{"compound": "BaCa₂Zn₃O₃S₃", "space_group": "R3, rhombohedral", "method": "DFT-PBEsol", "mean electronic dielectric constant ε_∞": 5.109, "directionally averaged long-wavelength refractive index": 2.260, "birefringence Δn (n_e − n_o)": -0.216}
{"compound": "AgIrS₂", "space_group": "R3m, rhombohedral", "system": "at the lattice parameters of KIrS₂", "method": "DFT-r2SCAN", "remark": "doubtful", "mean electronic dielectric constant ε_∞": 15.62, "directionally averaged long-wavelength refractive index": 3.952}
{"compound": "Sr₂Ca₂Mg₂P₂BiSb", "space_group": "Cm, monoclinic", "method": "DFT-r2SCAN", "remark": "doubtful", "mean electronic dielectric constant ε_∞": 8.255, "directionally averaged long-wavelength refractive index": 2.873}
{"compound": "InGa4P5", "space_group": "R3m", "system": "+1% uniaxial strain along [0001]", "method": "DFT-PBEsol", "remark": "doubtful", "mean electronic dielectric constant ε_∞": 10.96, "directionally averaged long-wavelength refractive index": 3.311}
{"compound": "MgCd₂HgS₄", "space_group": "Pm, monoclinic", "system": "-1.2% uniaxial deformation along [001]", "method": "DFT-PBEsol", "remark": "doubtful", "mean electronic dielectric constant ε_∞": 6.285, "directionally averaged long-wavelength refractive index": 2.507}
{"compound": "MgGa₂HfO₆", "space_group": "R3, rhombohedral", "method": "DFT-r2SCAN", "mean electronic dielectric constant ε_∞": 3.936, "directionally averaged long-wavelength refractive index": 1.984, "birefringence Δn (n_e − n_o)": -0.044}
{"compound": "Na4SiCN4", "space_group": "C2/m", "method": "r2SCAN+D4", "mean electronic dielectric constant ε_∞": 3.120, "directionally averaged long-wavelength refractive index": 1.766}
{"compound": "CsAgOsO₄", "space_group": "I-4, tetragonal", "system": "at the lattice parameters of CsNaOsO₄", "method": "DFT-r2SCAN", "remark": "doubtful", "mean electronic dielectric constant ε_∞": 3.424, "directionally averaged long-wavelength refractive index": 1.850}
{"compound": "Cu₂ScAlSe₄", "space_group": "I-42m, tetragonal", "system": "+0.5% equibiaxial strain in (001)", "method": "DFT-PBEsol", "remark": "doubtful", "mean electronic dielectric constant ε_∞": 8.770, "directionally averaged long-wavelength refractive index": 2.961}
{"compound": "indium oxide", "space_group": "C2/m, monoclinic", "method": "DFT-PBEsol", "remark": "doubtful", "mean electronic dielectric constant ε_∞": 5.259, "directionally averaged long-wavelength refractive index": 2.293, "measured": "In2O3 (Ia-3): electronic permittivity 3.95; In2O3 (cubic, Tl2O3 type, Ia-3): refractive index 2.08 (at 589.3 nm)"}
{"compound": "Cs₂TiBr₄Cl₂", "space_group": "I4/mmm, tetragonal", "method": "DFT (LDA)", "mean electronic dielectric constant ε_∞": 3.708, "directionally averaged long-wavelength refractive index": 1.926}
{"compound": "Ba2LuO3F", "space_group": "P4/nmm", "method": "r2SCAN+D3(BJ)-ATM", "mean electronic dielectric constant ε_∞": 3.522, "directionally averaged long-wavelength refractive index": 1.877, "birefringence Δn (n_e − n_o)": -0.028}
{"compound": "K₃Ag₃As₂", "space_group": "R-3m, rhombohedral", "method": "DFT-r2SCAN", "mean electronic dielectric constant ε_∞": 7.243, "directionally averaged long-wavelength refractive index": 2.691}
{"compound": "BaSr₄N₂Se₂", "space_group": "C2/m, monoclinic", "method": "DFT-PBEsol", "remark": "doubtful", "mean electronic dielectric constant ε_∞": 6.543, "directionally averaged long-wavelength refractive index": 2.558}
{"compound": "MgCdZnTe₂Se", "space_group": "C2, monoclinic", "method": "DFT-PBEsol", "remark": "doubtful", "mean electronic dielectric constant ε_∞": 7.391, "directionally averaged long-wavelength refractive index": 2.719}
{"compound": "B₆SbP₅", "space_group": "P31m, trigonal", "method": "r2SCAN+D3(BJ)", "remark": "doubtful", "mean electronic dielectric constant ε_∞": 9.292, "directionally averaged long-wavelength refractive index": 3.048}
{"compound": "BaSrAl₃GaO₈", "space_group": "P3, trigonal", "method": "DFT-r2SCAN", "mean electronic dielectric constant ε_∞": 2.998, "directionally averaged long-wavelength refractive index": 1.731, "birefringence Δn (n_e − n_o)": -0.036}
{"compound": "Ga₄SiO₈", "space_group": "C2/m, monoclinic", "system": "+1.5% equibiaxial strain in (001)", "method": "r2SCAN+D4", "mean electronic dielectric constant ε_∞": 3.501, "directionally averaged long-wavelength refractive index": 1.871}
{"compound": "KGaS₃", "space_group": "Cmc2₁, orthorhombic", "method": "DFT-r2SCAN", "remark": "doubtful", "mean electronic dielectric constant ε_∞": 6.043, "directionally averaged long-wavelength refractive index": 2.458}
{"compound": "ordered Mg₀.₄Cd₀.₆Se", "space_group": "I-4m2, tetragonal", "system": "+1% equibiaxial strain in (001)", "method": "DFT-PBEsol", "remark": "doubtful", "mean electronic dielectric constant ε_∞": 6.305, "directionally averaged long-wavelength refractive index": 2.511}
{"compound": "Na₄AuBr₂Cl", "space_group": "P2/m, monoclinic", "method": "DFT-r2SCAN", "mean electronic dielectric constant ε_∞": 3.284, "directionally averaged long-wavelength refractive index": 1.812}
{"compound": "Cd2ICl3", "space_group": "Cm", "method": "DFT-r2SCAN", "mean electronic dielectric constant ε_∞": 3.606, "directionally averaged long-wavelength refractive index": 1.899}
{"compound": "Ga₃AlAs₃Sb", "space_group": "Amm2, orthorhombic", "method": "AK13", "remark": "doubtful", "mean electronic dielectric constant ε_∞": 10.16, "directionally averaged long-wavelength refractive index": 3.188}
{"compound": "Al₃Tl₂P₃S₃", "space_group": "Pm, monoclinic", "method": "DFT-PBEsol", "remark": "doubtful", "mean electronic dielectric constant ε_∞": 8.594, "directionally averaged long-wavelength refractive index": 2.932}
{"compound": "SrPbWO6", "space_group": "P312", "method": "DFT-r2SCAN", "mean electronic dielectric constant ε_∞": 4.653, "directionally averaged long-wavelength refractive index": 2.157}
{"compound": "BeHgMg₂Se₄", "space_group": "R3m, rhombohedral", "method": "r2SCAN+D4", "remark": "doubtful", "mean electronic dielectric constant ε_∞": 5.715, "directionally averaged long-wavelength refractive index": 2.391}
{"compound": "Ba₃Y₄O₉", "space_group": "R3, rhombohedral", "method": "DFT-r2SCAN", "mean electronic dielectric constant ε_∞": 3.902, "directionally averaged long-wavelength refractive index": 1.976, "birefringence Δn (n_e − n_o)": 0.022}
{"compound": "La3Se2SF3", "space_group": "R32", "system": "on the lattice of Y3Se2SF3", "method": "DFT-PBEsol", "remark": "doubtful", "mean electronic dielectric constant ε_∞": 7.014, "directionally averaged long-wavelength refractive index": 2.648}
{"compound": "Mg₂CdZnSe₄", "space_group": "P-4m2, tetragonal", "system": "-2% equibiaxial strain in (110)", "method": "r2SCAN+D3(BJ)", "mean electronic dielectric constant ε_∞": 5.221, "directionally averaged long-wavelength refractive index": 2.285}
{"compound": "Li₂Tl₂STe₃", "space_group": "C2, monoclinic", "method": "DFT-r2SCAN", "remark": "doubtful", "mean electronic dielectric constant ε_∞": 8.501, "directionally averaged long-wavelength refractive index": 2.916}
{"compound": "SnGeSiO₆", "space_group": "P312, trigonal", "method": "N12", "mean electronic dielectric constant ε_∞": 3.993, "directionally averaged long-wavelength refractive index": 1.998, "birefringence Δn (n_e − n_o)": -0.029}
{"compound": "Ca₂CdS₃", "space_group": "Immm, orthorhombic", "method": "r2SCAN+D3(BJ)-ATM", "remark": "doubtful", "mean electronic dielectric constant ε_∞": 5.634, "directionally averaged long-wavelength refractive index": 2.374}